Calculated properties

AlIn₄N₆Sc (space group #5), neutral aluminum antisite on the indium site (Al_In) (site 4 of 4), 36-atom cell, from the pure elements; SevenNet-0+D3(BJ) (machine-learned potential); formation energy -2.6 eV
Sc6IrAg5 (space group Immm), neutral Ag-on-Sc antisite (next to 7 Ag, 1 Ir and 6 Sc), 24-atom cell, from the pure elements; PET-MAD-S 1.6 (machine-learned potential); formation energy 0.9 eV
CN₃Ta₂V₂ (space group #156), neutral carbon self-interstitial (Cᵢ), 32-atom cell, from the pure elements; PET-OMat-S (machine-learned potential); formation energy 1.4 eV
In5Ga3P6As2 (space group Pm), neutral P vacancy (site 5 of 6), 32-atom cell, from the pure elements; MACE-MPA-0 (machine-learned potential); formation energy 1.8 eV
Pd₅PtY₂ (space group #55), neutral interstitial krypton atom (Krᵢ), 32-atom cell, from the pure elements; GGA-PBEsol; formation energy 8.0 eV
Nb3GaC (space group Cmcm), neutral Nb vacancy (15-fold site), 30-atom cell, from the pure elements; rMS-RPBEl (remark: doubtful: it includes the strain energy of another functional's geometry); formation energy 3.9 eV
MgPbSSe (space group #187), neutral sulfur antisite on the selenium site (S_Se), 32-atom cell, from the pure elements; PET-OMat-S (machine-learned potential) (remark: doubtful: it includes the strain energy of another functional's geometry); formation energy -0.2 eV
NbVC (space group P3m1), neutral Nb vacancy (site 1 of 3), 36-atom cell, from the pure elements; r²SCAN+SOC; formation energy 4.5 eV
MoCuAl2 (space group Cmmm), neutral Mo-on-Cu antisite, 32-atom cell, from the pure elements; r²SCAN+rVV10; formation energy 0.9 eV
Co₅Mn₄Ni (space group #123), neutral nickel vacancy (V_Ni), 40-atom cell, from the pure elements; MACE-MPA-0 (machine-learned potential); formation energy 0.9 eV
Ba₃Ge₂Zn₄ (space group #12), neutral germanium vacancy (V_Ge), 27-atom cell, from the pure elements; r²SCAN+SOC (remark: doubtful: it includes the strain energy of another functional's geometry); formation energy 1.9 eV
Cs2LiPO4 (space group Cmc21), neutral Li vacancy, 32-atom cell, from the pure elements; PBEsol+D3(BJ) (remark: doubtful: it includes the strain energy of another functional's geometry); formation energy 4.9 eV
AuOSc₃ (space group #140), neutral gold vacancy (V_Au), 30-atom cell, from the pure elements; OFR2 (remark: doubtful: it includes the strain energy of another functional's geometry); formation energy 4.2 eV
RhPt4Al5 (space group P4/m), neutral Al vacancy (14-fold site), 30-atom cell, from the pure elements; r²SCAN; formation energy 1.7 eV
As₄Ga₃In₃P₂ (space group #1), neutral arsenic vacancy (V_As) (site 3 of 4), 24-atom cell, from the pure elements; HSE (remark: doubtful: it includes the strain energy of another functional's geometry); formation energy 2.5 eV
Ni₄P₄Sc₃ (space group #12), neutral phosphorus vacancy (V_P) (6-fold site), 33-atom cell, from the pure elements; HSE (remark: doubtful: it includes the strain energy of another functional's geometry); formation energy 3.7 eV
SnGe3 (space group C2), neutral Sn vacancy (site 1 of 2), 36-atom cell, Sn-rich; SCAN (remark: doubtful: it includes the strain energy of another functional's geometry); formation energy 2.7 eV
SSeZn₂ (space group #26), neutral selenium vacancy (V_Se) (site 1 of 2), 32-atom cell, from the pure elements; GGA-PBEsol; formation energy 3.2 eV
AuCuNi₂ (space group #119), neutral gold vacancy (V_Au), 32-atom cell, from the pure elements; r²SCAN; formation energy 1.6 eV
Ge₂Mo₅V (space group #115), neutral vanadium antisite on the molybdenum site (next to 4 Ge, 8 Mo and 2 V), 32-atom cell, from the pure elements; BEEF-vdW (remark: doubtful: it includes the strain energy of another functional's geometry); formation energy -0.6 eV
AgNi₂Te₃ (space group #164), neutral silver vacancy (V_Ag), 36-atom cell, from the pure elements; GGA-PBEsol; formation energy 0.4 eV
Ga₃In₂P₂Sb₃ (space group #8), neutral gallium antisite on the indium site (Ga_In) (next to 2 P and 2 Sb), 30-atom cell, from the pure elements; OFR2 (remark: doubtful: it includes the strain energy of another functional's geometry); formation energy 0.1 eV
O₈Ti₃Zr (space group #115), neutral titanium self-interstitial (Tiᵢ), 48-atom cell, from the pure elements; optPBE-vdW (remark: doubtful: it includes the strain energy of another functional's geometry); formation energy 0.0 eV
CaGePRh₂ (space group #107), neutral calcium vacancy (V_Ca), 25-atom cell, from the pure elements; LAK (remark: doubtful: it includes the strain energy of another functional's geometry); formation energy 2.1 eV
N₂PbTi₄Zn (space group #187), neutral nitrogen vacancy (V_N), 32-atom cell, from the pure elements; BEEF-vdW (remark: doubtful: it includes the strain energy of another functional's geometry); formation energy 4.1 eV
IrPd3Al4 (space group R3), neutral Al vacancy (next to 6 Al, 1 Ir and 6 Pd), 32-atom cell, from the pure elements; DFT-LDA (remark: doubtful: it includes the strain energy of another functional's geometry); formation energy 3.1 eV
TiPdNiAl (space group F-43m), neutral Ti vacancy, 32-atom cell, from the pure elements; GGA-PBEsol; formation energy 1.4 eV
Bi₂Ge₂STe₄ (space group #160), neutral sulfur antisite on the tellurium site (S_Te) (next to 3 Bi), 36-atom cell, from the pure elements; r²SCAN+rVV10; formation energy -0.2 eV
CsIO₆Pd (space group #149), neutral cesium self-interstitial (Csᵢ), 27-atom cell, from the pure elements; rev-vdW-DF2 (remark: doubtful: it includes the strain energy of another functional's geometry); formation energy -1.6 eV
Ga₅In₃S₃Se₅ (space group #156), neutral sulfur antisite on the selenium site (S_Se) (site 2 of 5), 64-atom cell, from the pure elements; rVV10; formation energy -0.3 eV
HfNi₆Ta (space group #187), neutral nickel vacancy (V_Ni) (site 2 of 2), 24-atom cell, from the pure elements; HSE (remark: doubtful: it includes the strain energy of another functional's geometry); formation energy 1.8 eV
AgGaSc (space group #187), neutral scandium vacancy (V_Sc), 36-atom cell, from the pure elements; PET-OMAD-S (machine-learned potential); formation energy 2.5 eV